Compound & Symmetry & Case & Theory & Remark & Result \\
\hline
Mn4C & Pm-3m & neutral Mn vacancy (12-fold site), 40-atom cell & r2SCAN & doubtful: a reported test of magnetic order or of stability may not show what is said of it & total magnetic moment per cell 95.85 μ_B; maximum spin magnetic moment on a single atom 4.000 μ_B \\
Rh$_{2}$LaSi$_{2}$ & I4/mmm, no. 139 & (100) surface plane, film thickness 6.1 Å & r2SCAN & - & theoretical bandgap 0.00 eV \\
Ag$_{3}$Au$_{2}$ & Immm, no. 71 & (010) surface plane, film thickness 8.2 Å & PBEsol & - & surface energy γ 1.15 J m-2 \\
Sc6Sb3AsSe2 & C2/m & (010) surface, 17.7 Å film & vdW-DF-cx & - & work function 3.54 eV \\
ordered K$_{0.25}$Li$_{1.75}$O & P-43m, no. 215 & - & MACE-MPA-0 (machine-learned potential) & doubtful: the cell and its end members may not have kept one structure & mixing energy relative to Li$_{2}$O and K$_{2}$O in the Fm-3m structure 197.9 meV atom⁻¹ \\
Ti2SiGe3 & C222 & neutral Si vacancy, 36-atom cell, from the pure elements & r2SCAN+rVV10 & doubtful: it includes the strain energy of another functional's geometry & ΔE$_{f}$ 1.97 eV \\
Re$_{3}$SnS$_{4}$Te$_{4}$ & R3m, rhombohedral & P substituting for S (next to 3 Re), on 1 of 16 sublattice sites & r2SCAN & - & a-axis length 7.080 Å; unit-cell parameter c 20.75 Å; average distance from the dopant site to its 3 nearest neighbors 2.376 Å; volumetric strain based on volume per atom 0.072 % \\
CoNiInSb & P21 & (100) surface, 4.9 Å film & HSE06 & - & net magnetic moment μ 0.51 Bohr magnetons per atom \\
SnCd$_{2}$SiAs$_{4}$ & I-42m, no. 121 & neutral point defect Cu$_{\mathrm{i}}$, supercell of 32 atoms & BEEF-vdW & - & N(E) within ~0.4 eV of E$_{F}$ 0.144 states/eV per atom \\
NiRu$_{2}$Sc$_{3}$ & P4/mmm, no. 123 & (110) surface plane, film thickness 6.7 Å & vdW-DF-cx & - & N(E) within ~0.2 eV of E$_{F}$ 0.846 states/eV per atom \\
Pd$_{12}$VY$_{3}$ & P4/mmm, no. 123 & - & PBEsol & - & N(E) within ~0.4 eV of E$_{F}$ 0.557 states/eV per atom \\
indium vanadate-V & - & point defect Te$_{\mathrm{In}}$, 1 out of 4 & HSE06 & doubtful & theoretical maximum gap around the Fermi energy 2.117 eV \\
ordered InP$_{0.5}$Sb$_{0.5}$ & Ima2, no. 46 & - & r2SCAN & - & mean atomic volume 30.3 Å³ per atom \\
Ga$_{9}$Ir$_{2}$Y$_{3}$ & C2/m, no. 12 & point defect In$_{\mathrm{Ga}}$ (8-fold site), 1 out of 18 & r2SCAN & - & a-axis length 13.10 Å; unit-cell edge length b 9.579 Å; unit-cell parameter c 4.224 Å; average distance from the dopant site to its 8 nearest neighbors 2.787 Å; volumetric strain based on volume per atom 1.730 % \\
SnGaAg$_{2}$Ba & P4/nmm, no. 129 & - & HSE06 & - & theoretical bandgap 0.00 eV \\
Cr$_{2}$W$_{3}$N$_{5}$ & P-6m2, no. 187 & substitutional vanadium impurity at the W site (site 2 of 2), 1 out of 12 & HSE06 & doubtful: the cell isn't fully relaxed & N(E) within ~0.4 eV of E$_{F}$ 0.442 states/eV per atom \\